formula  space group  system  method  result  measured
FeSbO4  I4_1md  spins ferromagnetic  DFT-r2SCAN  unit cell dimension a 6.551 Å; c-axis lattice parameter 6.045 Å; calculated density 6.185 g/cc; average nearest-neighbor distance 1.941 Å  FeSbO4 (rutile, P42/mnm): density 6 g/cm³ (powder)
HfZrTiS3Se3  Cm  -  TASK  median photon energy of the optical transitions 3.759 eV  -
Ag2MgSnSe2Te2  C2  -  PET-OMat-S (machine-learned potential)  incompressibility 39 GPa  -
Sr2ZnPBi  Cmc2_1  -  DFT-PBEsol  average volume per atom 28.2 Å³ per atom  -